compound, space group, case, functional, remark, result
Ba₃Ni₂O₆, "R3̄c, No. 167", -, r²SCAN+U, -, V/N 14.5 Å^3/atom
Ca₃SnTe₄, "R3̄m, No. 166", -, QSGW, -, computed band gap 2.35 eV
Cs₄In₂BiSb₃, "Cmcm, No. 63", -, r²SCAN+rVV10, -, net magnetic moment μ 0.00 μB per atom
ScZr₂, "Cmcm, No. 63", -, DFT (r2SCAN), -, mass density 5.31 g/cm3; signed distance to the hull of all other phases (positive above) 50 meV/atom; cohesive energy per atom 5.10 eV/atom; total DOS at the Fermi energy 1.21 per eV per atom
MgHfAgB₃, "R3̄m, No. 166", -, DFT (r2SCAN), -, r2SCAN electron-phonon resistivity at room temperature in the lowest-resistivity direction 8.31 μΩ-cm
Mg₂Ni₄SnSb, "P4/mmm, No. 123", -, DFT (r2SCAN), -, shear modulus of elasticity 51 GPa; Young modulus 135 GPa
Ba₄SrO₄, "I4/m, No. 87", -, DFT (r2SCAN), -, bulk modulus 46 GPa
LiLa₂O₂(AsO₄), "P2/c, No. 13", temperature: 300, Boltzmann equation in r²SCAN, -, "direction-averaged lattice contribution to the thermal conductivity at room temperature from Boltzmann transport theory at the r2SCAN level 5.56 W/m-K; lowest directional κ_L at room temperature (r2SCAN) 2.73 W/m-K; κ_L,max/κ_L,min (r2SCAN, 300 K) 2.6; mode-averaged phonon linewidth normalized by frequency at room temperature with the r2SCAN meta-GGA 2.1 %; r2SCAN BTE coherent share of κ_lat at room temperature 6.79 %"
Na₂Zn₄W₄SiO₁₆F₆, "P1̄, No. 2", -, r²SCANh, -, computed direct gap E_g^dir 4.52 eV; computed band gap including spin-orbit coupling 4.39 eV; mass density 6.43 g/cm3; signed distance to the hull of all other phases (positive above) 33 meV/atom
HgZn₂Al₃, "P3̄m1, No. 164", -, DFT (r2SCAN), -, mass density 6.79 g/cm3; cohesive energy per atom 2.26 eV/atom; total DOS at the Fermi energy 0.311 per eV per atom
KNaNb₂Se₄, "P3̄m1, No. 164", -, r²SCAN+rVV10, -, shear modulus of elasticity 43 GPa; Young modulus 107 GPa
MnInAlS₄, "I4̄, No. 82", -, "r²SCAN, with HSE06's ε∞", -, highest zone-centre phonon wavenumber with the longitudinal-optical (LO) correction 464 cm⁻¹; largest principal refractive index 2.22
Ac₃Au₃Sb₄, "I4̄3d, No. 220", -, hybrid DFT (HSE06), -, computed direct gap E_g^dir 1.01 eV; computed band gap including spin-orbit coupling 0.76 eV
MgCoB4, Pbam, "(211) surface, no spin", DFT (r2SCAN), -, work function 4.52 eV
Sb₂S₅ (antimony pentasulfide), "P2₁, No. 4", -, r²SCAN+rVV10, -, V/N 27.9 Å^3/atom
NaCaGa3P4, Pmm2, -, DFT (r2SCAN), -, mass density 3.55 g/cm3; signed distance to the hull of all other phases (positive above) 93 meV/atom; cohesive energy per atom 3.42 eV/atom; total DOS at the Fermi energy 0.04 per eV per atom
ZnGa₂HfN₄, "Pmn2₁, No. 31", -, DFT (r2SCAN), -, net magnetic moment μ 0.00 μB per atom
YAlGe, P63/mmc, (10-14) surface, DFT (r2SCAN), -, work function 4.12 eV
SbSiSe3, R-3, -, HSE06+D3, -, net magnetic moment μ 0.00 μB per atom
(100) NaTa₃N₅ surface, "Cmcm, No. 63", -, DFT (r2SCAN), -, work function 2.59 eV
(301̄) Y₄ZrRuRhN surface, "Cc, No. 9", -, DFT (r2SCAN), -, surface energy σ 1.38 J m⁻²
PrNiC₂, "Amm2, No. 38", -, DFT (r2SCAN), 4f moments left out, net magnetic moment μ 0.00 μB per atom
PtSiS, "P2₁3, No. 198", "temperature: 900, bands: hse06, carriers: holes, doping: 19", phonons at Γ and the response to a field (r²SCAN+rVV10), -, static permittivity entered in the AMSET transport calculation 18.3; effective polar-mode energy E_po 47 meV
YZr₂TaO₈, "P2/c, No. 13", -, DFT (r2SCAN), -, V/N 12.3 Å^3/atom